DFT (r2SCAN) run on lutetium scandium nitride (Lu2Sc6N7) [Fm-3m] finished: bulk modulus = 182 GPa
r2SCAN+rVV10 run on HgCd4TeSe4 [I-4] finished: bulk modulus = 51 GPa
DFT (r2SCAN) run on zirconium nickel hydride (Zr2Ni2H5) [Amm2] finished: bulk modulus = 158 GPa
r2SCAN+rVV10 run on antimony selenobromide [R3m] finished: bulk modulus = 25 GPa
r2SCAN+rVV10 run on rubidium scandium hafnium selenide (RbScHf2Se6) [P-31m] finished: bulk modulus = 26 GPa
DFT (r2SCAN) run on yttrium indium arsenide (Y5InAs4) [Cmcm] finished: bulk modulus = 76 GPa
DFT (r2SCAN) run on ZnTi(BO3)2 [R-3] finished: bulk modulus = 175 GPa
DFT (PBEsol) run on strontium titanium nitride (SrTi2N3) [Immm] finished: bulk modulus = 179 GPa
r2SCAN+rVV10 run on Ca3Pb3Bi6Te16 [R-3m] finished: bulk modulus = 35 GPa
DFT (PBEsol) run on Sr3Ga3Ge2NbO14 [P321] finished: bulk modulus = 97 GPa
r2SCAN+D4 run on NbTeBr [C2/m] finished: bulk modulus = 30 GPa
DFT (r2SCAN) run on Bi2Si2O7 [Aea2] finished: bulk modulus = 81 GPa